DD-r2SCAN gives Hg on Hf's site in monoclinic HfO2 (space group P21/c) (net spin 1 μB at charge -3 and 0 μB at charge -4, in a metastable form at charge -4) (remark: one charge is never the lowest (negative U); one vibration describes it poorly; the host also self-traps holes; such values missed their lab check) an emission width at 0 K (hole capture at charge -4) of 0.44 eV.
DD-r2SCAN predicts that a Sb atom occupying a N lattice site in GaN (spin state with total moment 1 μB for defect charge +1 and 0 μB for defect charge 0) (remark: such values missed their lab check) has an emission width at 0 K (electron capture at charge +1) of 0.40 eV and an emission width at 0 K (hole capture at charge 0) of 0.36 eV.
DFT-r2SCAN gives W at an interstitial site in 4H-SiC (spin state with total moment 1 μB for defect charge +1 and 0 μB for defect charge 0) (remark: such values missed their lab check) an emission width at 0 K (electron capture at charge +1) of 0.33 eV and an emission width at 0 K (hole capture at charge 0) of 0.37 eV.
HISS gives a complex of a substitutional B impurity and Ni at an interstitial site in Si (spin state with total moment 1 μB for defect charge 0 and 0 μB for defect charge -1) (remark: such values missed their lab check) an emission width at 0 K (electron capture at charge 0) of 0.10 eV and an emission width at 0 K (hole capture at charge -1) of 0.16 eV.
DD-r2SCAN predicts that a Pd atom occupying a Si lattice site in alpha-quartz SiO2 (spin-polarized, total moment 1 μB at charge state -1 and 0 μB at charge state -2, not the lowest-energy structure but a metastable one at charge state -1) (remark: a lower state was found; such values missed their lab check) has an emission width at 0 K (electron capture at charge -1) of 0.57 eV and an emission width at 0 K (hole capture at charge -2) of 0.59 eV.
DD-r2SCAN gives a complex of H at an interstitial site and O at an interstitial site in beta-Si3N4 (spin-polarized, total moment 1 μB at charge state -2 and 0 μB at charge state -3, not the lowest-energy structure but a metastable one at charge state -3) (remark: one charge is never the lowest (negative U); the pair isn't bound at some charges; such values missed their lab check) an emission width at 0 K (hole capture at charge -3) of 0.81 eV.